Computed values

formula & space group & case & theory & remark & result \\
\hline
Ca1 In2 O6 Sn1 & R3, rhombohedral & +1.5% (10-10) biaxial strain & r2SCAN & - & static dielectric constant 12 \\
K2 Pd1 S2 & Cmc2₁, orthorhombic & - & HSE06 & - & electron effective mass 0.73 m_e \\
Cd1 Mg2 Pt1 Sr1 & I4mm, tetragonal & - & r2SCAN & - & resistivity times mean free path, ρλ (along c) 14.88 10⁻¹⁶ Ω m² \\
Br3 Cs2 F1 H2 & Fmm2, orthorhombic & - & HSE06 & - & density 3.257 g/cm³; mean distance to the nearest neighbour 2.058 Å; lattice constant a 9.229 Å; lattice constant b 10.69 Å; lattice constant c 10.88 Å; mean distance from the Br site to its first shell of neighbours 1.825 Å \\
alpha-B & R-3m, rhombohedral & uniaxial [11-20] strain of +0.75% & PET-OMAD-S (machine-learned potential) & - & energy relative to the unstrained cell 0.539 meV/atom; uniaxial stress, positive in tension 3.237 GPa \\
Cd1 Mg5 S4 Te2 & P3m1, trigonal & - & HSE06 & - & volume 26 Å³/atom \\
As4 Cl4 S1 Se3 & Cm, monoclinic & - & HSE06+D3(BJ) & - & hole mass (harmonic mean over directions) 1.480 m_e; highest zone-centre vibration of the computed cell 358.8 cm⁻¹; energy of mixing from AsSCl and AsSeCl in the P21/m structure -1.776 meV/atom \\
As1 Be4 Na4 P3 & Imm2, orthorhombic & - & PBEsol & - & lowest optical phonon at the zone centre (negative if imaginary) 88.52 cm⁻¹ \\
Hf1 S4 Sr2 & Pbam, orthorhombic & uniaxial [010] strain of -1% & Hartree-Fock+SOC & - & calculated smallest direct gap 8.681 eV \\
Ca1 Ga1 Sc1 Zn1 & F-43m, cubic & - & r2SCAN & - & resistivity at 300 K 24 μΩ cm \\
Al5 P4 Sb1 & R3m, rhombohedral & +1% (0001) biaxial strain & r2SCAN & - & strain normal to the (0001) plane -0.479 % \\
Bi2 Na2 O2 S1 Se1 & P4mm, tetragonal & - & r2SCAN & without LO-TO splitting & highest zone-center phonon 449 cm-1 \\